Computed values

With r²SCAN+rVV10, we obtain for one HCl molecule in amorphous fluorinated silicon oxide (SiOF) with 7 at.% fluorine (simulation cell Si36F8O68) (at one cell's bottleneck, in a ring of 10 Si and 10 O atoms, centred 1.74 Å from the nearest atom of the undisturbed glass, closest contact H to O 1.82 Å, at the transition state) (remark: the glass is a bond-switching model) a rigid-host harmonic ω_max of the guest of 2740 cm⁻¹, a 2nd highest harmonic vibrational wavenumber of the guest in the rigid glass of 580 cm⁻¹, a guest harm. vib. freq. (3rd highest, glass fixed) of 380 cm⁻¹, a 4th highest harmonic vibrational wavenumber of the guest in the rigid glass of 230 cm⁻¹ and a 5th highest harmonic vibrational wavenumber of the guest in the rigid glass of 140 cm⁻¹.
Calculations on one triplet O2 molecule in vitreous TiO2 (energetically preferred site in one glass model, centered 2.49 Å from the nearest atom of the unperturbed network, closest approach O–O at 2.69 Å, guest at rest) with r²SCAN+rVV10 (remark: a learned potential made the glass; the search can miss sites where the gas takes an electron or reacts) yield a rigid-host harmonic ω_max of the guest of 1610 cm⁻¹, a 2nd highest harmonic vibrational wavenumber of the guest in the rigid glass of 190 cm⁻¹, a guest harm. vib. freq. (3rd highest, glass fixed) of 180 cm⁻¹, a 4th highest harmonic vibrational wavenumber of the guest in the rigid glass of 170 cm⁻¹, a 5th highest harmonic vibrational wavenumber of the guest in the rigid glass of 160 cm⁻¹ and a 6th highest harmonic vibrational wavenumber of the guest in the rigid glass of 70 cm⁻¹.
With r²SCAN+rVV10, we obtain for one N2 molecule in vitreous Y2Si2O7 (static geometry at the minimum-energy site of one simulation cell, centre 2.34 Å from the closest atom of the guest-free glass, closest contact N···O = 2.45 Å) (remark: a learned potential made the glass) a rigid-host harmonic ω_max of the guest of 2470 cm⁻¹, a 2nd highest harmonic vibrational wavenumber of the guest in the rigid glass of 320 cm⁻¹, a guest harm. vib. freq. (3rd highest, glass fixed) of 280 cm⁻¹, a 4th highest harmonic vibrational wavenumber of the guest in the rigid glass of 250 cm⁻¹, a 5th highest harmonic vibrational wavenumber of the guest in the rigid glass of 240 cm⁻¹ and a 6th highest harmonic vibrational wavenumber of the guest in the rigid glass of 110 cm⁻¹.
Calculations on one N2 molecule in amorphous CaMgSi2O6 (at one cell's bottleneck, in a ring of 2 Ca, 1 Mg, 3 Si and 6 O atoms, centred 1.46 Å from the nearest atom of the undisturbed glass, closest contact N to O 2.38 Å, at the transition state) with r²SCAN+rVV10 (remark: a learned potential made the glass; bonds of the glass change; a lower path may be missing) yield a rigid-host harmonic ω_max of the guest of 2440 cm⁻¹, a 2nd highest harmonic vibrational wavenumber of the guest in the rigid glass of 360 cm⁻¹, a guest harm. vib. freq. (3rd highest, glass fixed) of 310 cm⁻¹, a 4th highest harmonic vibrational wavenumber of the guest in the rigid glass of 230 cm⁻¹ and a 5th highest harmonic vibrational wavenumber of the guest in the rigid glass of 190 cm⁻¹.
Calculations on one N2 molecule in vitreous LaAlO3 (static geometry at the minimum-energy site of one simulation cell, centre 1.9 Å from the closest atom of the guest-free glass, closest contact N···O = 2.63 Å) with r²SCAN+rVV10 (remark: a learned potential made the glass; bonds of the glass change) yield a rigid-host harmonic ω_max of the guest of 2470 cm⁻¹, a 2nd highest harmonic vibrational wavenumber of the guest in the rigid glass of 230 cm⁻¹, a guest harm. vib. freq. (3rd highest, glass fixed) of 210 cm⁻¹, a 4th highest harmonic vibrational wavenumber of the guest in the rigid glass of 200 cm⁻¹, a 5th highest harmonic vibrational wavenumber of the guest in the rigid glass of 160 cm⁻¹ and a 6th highest harmonic vibrational wavenumber of the guest in the rigid glass of 120 cm⁻¹.
With r²SCAN+rVV10, we obtain for one H2 molecule in vitreous MgAl2O4 (static geometry at the minimum-energy site of one simulation cell, centre 2.34 Å from the closest atom of the guest-free glass, closest contact H···O = 2.23 Å) (remark: a learned potential made the glass) a rigid-host harmonic ω_max of the guest of 4240 cm⁻¹, a 2nd highest harmonic vibrational wavenumber of the guest in the rigid glass of 700 cm⁻¹, a guest harm. vib. freq. (3rd highest, glass fixed) of 540 cm⁻¹, a 4th highest harmonic vibrational wavenumber of the guest in the rigid glass of 450 cm⁻¹, a 5th highest harmonic vibrational wavenumber of the guest in the rigid glass of 330 cm⁻¹ and a 6th highest harmonic vibrational wavenumber of the guest in the rigid glass of 280 cm⁻¹.
Calculations on one Kr atom in amorphous Nb2O5 (at one cell's lowest site, centred 2.72 Å from the nearest atom of the undisturbed glass, closest contact Kr to O 2.92 Å, at rest) with r²SCAN+rVV10 (remark: a learned potential made the glass) yield a rigid-host harmonic ω_max of the guest of 130 cm⁻¹, a 2nd highest harmonic vibrational wavenumber of the guest in the rigid glass of 110 cm⁻¹ and a guest harm. vib. freq. (3rd highest, glass fixed) of 70 cm⁻¹.
With r²SCAN+rVV10, we obtain for one Ar atom in vitreous As2Se3 (saddle point at a single cell's diffusion bottleneck, whose center is 2.2 Å from the closest atom of the guest-free glass, closest contact d(Ar–As) = 2.95 Å) (remark: a learned potential made the glass; the top is approximate, as no saddle converged) a rigid-host harmonic ω_max of the guest of 190 cm⁻¹ and a 2nd highest harmonic vibrational wavenumber of the guest in the rigid glass of 90 cm⁻¹.
With r²SCAN+rVV10, we obtain for one CO2 molecule in C96H54 model of a-C:H at 36 at% H (at one cell's bottleneck, in a ring of 23 C atoms, centred 1.52 Å from the nearest atom of the undisturbed glass, closest contact O to H 1.83 Å, at the transition state) (remark: the glass is a bond-switching model; for the intact gas, which may also react with the glass) a rigid-host harmonic ω_max of the guest of 2440 cm⁻¹, a 2nd highest harmonic vibrational wavenumber of the guest in the rigid glass of 1360 cm⁻¹, a guest harm. vib. freq. (3rd highest, glass fixed) of 550 cm⁻¹, a 4th highest harmonic vibrational wavenumber of the guest in the rigid glass of 510 cm⁻¹, a 5th highest harmonic vibrational wavenumber of the guest in the rigid glass of 380 cm⁻¹ and a 6th highest harmonic vibrational wavenumber of the guest in the rigid glass of 230 cm⁻¹.
Calculations on one Kr atom in amorphous Sc2O3 (at one cell's lowest site, centred 1.01 Å from the nearest atom of the undisturbed glass, closest contact Kr to Sc 2.71 Å, at rest) with r²SCAN+rVV10 (remark: a learned potential made the glass; bonds of the glass change) yield a rigid-host harmonic ω_max of the guest of 170 cm⁻¹, a 2nd highest harmonic vibrational wavenumber of the guest in the rigid glass of 120 cm⁻¹ and a guest harm. vib. freq. (3rd highest, glass fixed) of 120 cm⁻¹.
With r²SCAN+rVV10, we obtain for one Kr atom in vitreous HfAl2O5 (static geometry at the minimum-energy site of one simulation cell, centre 0.64 Å from the closest atom of the guest-free glass, closest contact Kr···Al = 2.62 Å) (remark: a learned potential made the glass; bonds of the glass change) a rigid-host harmonic ω_max of the guest of 200 cm⁻¹, a 2nd highest harmonic vibrational wavenumber of the guest in the rigid glass of 130 cm⁻¹ and a guest harm. vib. freq. (3rd highest, glass fixed) of 100 cm⁻¹.
Calculations on one He atom in vitreous SnO2 (at one cell's bottleneck, in a ring of 4 Sn and 4 O atoms, centred 1.56 Å from the nearest atom of the undisturbed glass, closest contacts He to O 1.96 Å and He to O 2.04 Å, at the transition state) with r²SCAN+rVV10 (remark: a learned potential made the glass) yield a rigid-host harmonic ω_max of the guest of 900 cm⁻¹ and a 2nd highest harmonic vibrational wavenumber of the guest in the rigid glass of 380 cm⁻¹.
Calculations on one Xe atom in SiBCN glass (H atomic fraction 8%, model stoichiometry Si28B24N54C8H10) (at one cell's bottleneck, in a ring of 4 Si, 4 B, 2 C and 6 N atoms, centred 1.2 Å from the nearest atom of the undisturbed glass, closest contact Xe to H 2.65 Å, at the transition state) with r²SCAN+rVV10 (remark: the glass is a bond-switching model; bonds of the glass change) yield a rigid-host harmonic ω_max of the guest of 140 cm⁻¹ and a 2nd highest harmonic vibrational wavenumber of the guest in the rigid glass of 130 cm⁻¹.
Calculations on one Cl2 molecule in carbon-doped oxide (SiCOH) with one CH3 per Si (amorphous Si22C22O33H66 model) (static geometry at the minimum-energy site of one simulation cell, centre 1.9 Å from the closest atom of the guest-free glass, closest contact Cl···H = 2.66 Å) with r²SCAN+rVV10 (remark: the glass is a bond-switching model; for the intact gas, which may also react with the glass) yield a rigid-host harmonic ω_max of the guest of 530 cm⁻¹, a 2nd highest harmonic vibrational wavenumber of the guest in the rigid glass of 130 cm⁻¹, a guest harm. vib. freq. (3rd highest, glass fixed) of 110 cm⁻¹, a 4th highest harmonic vibrational wavenumber of the guest in the rigid glass of 90 cm⁻¹, a 5th highest harmonic vibrational wavenumber of the guest in the rigid glass of 70 cm⁻¹ and a 6th highest harmonic vibrational wavenumber of the guest in the rigid glass of 50 cm⁻¹.
Calculations on one NH3 molecule in vitreous GeSe2 (static geometry at the minimum-energy site of one simulation cell, centre 2.51 Å from the closest atom of the guest-free glass, closest contact N···Se = 2.71 Å) with r²SCAN+rVV10 (remark: a learned potential made the glass; counted from a lower form of the glass) yield a 7th highest harmonic vibrational wavenumber of the guest in the rigid glass of 420 cm⁻¹, a 8th highest harmonic vibrational wavenumber of the guest in the rigid glass of 370 cm⁻¹, a 9th highest harmonic vibrational wavenumber of the guest in the rigid glass of 190 cm⁻¹ and a 10th highest harmonic vibrational wavenumber of the guest in the rigid glass of 110 cm⁻¹.